First-principles data

r²SCAN+U run on CaV2O4 (calcium vanadium oxide) (space group P21/c, #14) finished: mean electron effective mass = 9.60 m_e
r²SCAN run on RhPtSn4 intermetallic (space group P4/mmm, #123) finished: states at the Fermi level per eV per atom of its element (Rh 4d) = 0.24, states at the Fermi level per eV per atom of its element (Pt 5d) = 0.13, states at the Fermi level per eV per atom of its element (Sn 5s) = 0.062, states at the Fermi level per eV per atom of its element (Sn 5p) = 0.22
r²SCAN run on LaPdPt2Ga2 intermetallic (space group Cmmm, #65) finished: states at the Fermi level per eV per atom of its element (La 5d) = 0.62, states at the Fermi level per eV per atom of its element (La 4f) = 0.074, states at the Fermi level per eV per atom of its element (Pd 4d) = 0.21, states at the Fermi level per eV per atom of its element (Pt 5d) = 0.19, states at the Fermi level per eV per atom of its element (Ga 4s) = 0.039, states at the Fermi level per eV per atom of its element (Ga 4p) = 0.25
r²SCAN run on TiFe4Rh intermetallic (space group F-43m, #216) finished: states at the Fermi level per eV per atom of its element (Ti 3d) = 1.10, states at the Fermi level per eV per atom of its element (Fe 3d) = 0.65, states at the Fermi level per eV per atom of its element (Rh 4d) = 0.88
r²SCAN+U+rVV10 shifted to the HSE06 gap run on Co2(SeO3)Cl2 (space group P21/m) finished: onset of direct absorption at 1 per μm = 4.12 eV, calculated onset above band gap = 0.01 eV, onset of direct absorption at 10 per μm = 4.55 eV, direct absorption at 589 nm = 0.00 per μm, efficiency of an ideal solar cell 0.5 μm thick by direct absorption = 0.0 %
r²SCAN+U run on GdNi2O4 (space group C2/c) finished: electron mass (at 12° from the normal to the bc plane) = 5.7 m_e, electron mass (along b) = 16 m_e, electron mass (at 12° from c) = 26 m_e
r²SCAN run on Zr5Ge2 (zirconium germanide) (space group C2/c, #15) finished: permittivity at 633 nm (ε1) = 2.6, permittivity at 633 nm (ε2) = 19
HSE06 run on CoF3H (space group P21/c, #14) finished: sizes of the largest moments within atomic spheres (Co) = 2.65 μB